MgPb2Se4Sn (space group P2/m), +0.75% uniaxial strain along [010] / r2SCAN / maximum distance from Se to its first-shell neighbors 3.141 Å / mean transverse strain ε_trans -0.220 %
CaKO4RbSn (space group P2/m), -1.5% biaxial strain in the (001) plane / PBEsol / frequency of the lowest Γ-point optical mode (negative values denote imaginary frequencies) 77.55 1/cm / ⟨ε∞⟩ 3.725 / directionally averaged long-wavelength refractive index 1.930
ClHSZr (space group R3m) / PET-OMat-S+D3(BJ) (machine-learned potential) (remark: without LO-TO splitting) / highest-frequency Γ mode without LO–TO splitting 1354 1/cm
ordered InP0.25Sb0.75 (space group R3m) / PBEsol / density of states within about 0.2 eV of the Fermi energy 0.051 states/eV per atom / modulus of rigidity (Hill average) 21.58 GPa / Young's modulus (Voigt–Reuss–Hill average) 56.10 GPa / elastic constant C11 78.42 GPa / elastic constant C12 32.41 GPa / elastic constant C13 27.73 GPa
A15 PbV3 / PBEsol / computed band gap Eg 0.00 eV [experimental value: band gap 0 eV (A15, a metal, no gap)]
In3Al4Sb7 (space group R3m) / BLYP / electron band mass 0.03 mₑ
HfS2Se4Zr2 (space group P3m1), -1.5% biaxial strain in the (0001) plane / r²SCAN+D3(BJ) (remark: without LO-TO splitting) / highest-frequency Γ mode without LO–TO splitting 334 1/cm
Sr2PtZn (space group P4/mmm) / HSE06 / density of states within about 0.2 eV of the Fermi energy 0.516 states/eV per atom
ordered Ta0.5Nb2.5Co (space group I4/mmm) / r2SCAN / density of states within about 0.2 eV of the Fermi energy 1.043 states/eV per atom / modulus of rigidity (Hill average) 42.06 GPa / Young's modulus (Voigt–Reuss–Hill average) 117.8 GPa / elastic constant C11 271.8 GPa / elastic constant C12 197.1 GPa / elastic constant C13 140.4 GPa
chalcopyrite MgP2Si, -2.25% uniaxial strain along [001] / DD-r²SCANH / computed lowest direct bandgap 2.015 eV [experimental value: unstrained MgP2Si (chalcopyrite, I-42d): band gap 2.03 eV]
In3Al3NP5 (space group P3m1), +0.5% uniaxial strain along [1-100] / r2SCAN / unit-cell parameter a 3.928 Å / length of lattice vector c 19.25 Å / calculated density 3.850 g cm⁻³ / avg. NN distance rNN 2.340 Å / shortest N–neighbor distance in the first coordination shell 2.169 Å / maximum distance from N to its first-shell neighbors 2.342 Å
Sr2Cu2CdO2S2 (space group I4/mmm) / r2SCAN / average volume per atom 17.1 A^3/atom
B4Co4Fe2NiPt (space group Amm2) / PBEsol / magnetic moment 0.66 Bohr magnetons per atom
HgMgSe3Zn (space group P3m1), -3% biaxial strain in the (11-20) plane / PBEsol / frequency of the lowest Γ-point optical mode (negative values denote imaginary frequencies) 23.11 1/cm
Na2TlPSe4 (space group I-42m), at 4 GPa / PET-OMat-S (machine-learned potential) (remark: without LO-TO splitting) / highest-frequency Γ mode without LO–TO splitting 419 1/cm
YOBr (space group R-3m) / r²SCAN+D3(BJ) / average volume per atom 20.8 A^3/atom
CrFe6Mo2Si3 (space group Immm) / LDA (remark: doubtful: it includes the strain energy of another functional's geometry) / formation enthalpy -0.33 eV/atom
AlO4Ta (space group F-43m) / HSE06 / computed lowest direct bandgap 6.469 eV
Hg7S3SeTe3 (space group R3m) / Stillinger-Weber (force field) / average volume per atom 28.9 A^3/atom
Sr2Mn2OSe2F2 (space group I4/mmm), at 12 GPa / r²SCAN-L / magnetic moment 1.08 Bohr magnetons per atom
ordered Rb1.25Na0.75S (space group Pm) / r2SCAN / average volume per atom 30.6 A^3/atom
ordered RuGe0.5Si0.5 (space group Fm-3m) / r2SCAN / density of states within about 0.2 eV of the Fermi energy 0.170 states/eV per atom / average electron speed at the Fermi level 9.049 10⁵ m/s
InSn7 (space group I-42m) / GFN1-xTB (tight binding) / average volume per atom 20.6 A^3/atom
Ba (space group Im-3m), +1.5% biaxial strain in the (001) plane / LDA / density of states within about 0.2 eV of the Fermi energy 1.260 states/eV per atom / average electron speed at the Fermi level 3.982 10⁵ m/s / strain energy Es 1.056 meV/atom / mean in-plane stress σ∥ (positive = tensile) 0.194 GPa
α-CO (space group P213), at 1.5 GPa / vdW-DF3-opt2 / frequency of the lowest Γ-point optical mode (negative values denote imaginary frequencies) 55.57 1/cm
Co2HfTiW2 (space group Imm2) / HSE06 / frequency of the lowest Γ-point optical mode (negative values denote imaginary frequencies) 56.41 1/cm
Cd2MgS5Zn2 (space group Imm2), +0.5% biaxial strain in the (001) plane / mBJ / computed lowest direct bandgap 3.151 eV
GaTi (space group Cmcm) / RPA@r²SCAN / formation enthalpy -0.47 eV/atom
ordered Ba0.5Sr0.5Zn2 (space group P6/mmm) / rMS-RPBEl (remark: doubtful: it includes the strain energy of another functional's geometry) / formation enthalpy -0.17 eV/atom
ordered Sc0.5In0.5N (space group P4/nmm) / PBEsol / electron band mass 0.29 mₑ
GeLiP (space group P3m1) / RPA@r²SCAN / formation enthalpy -0.32 eV/atom
3C-CSi (space group F-43m), +0.5% biaxial strain in the (111) plane / HSE06+BSE / n_BSE(589 nm) 2.761 [experimental value: unstrained CSi (β (zincblende), F-43m): refractive index 2.64]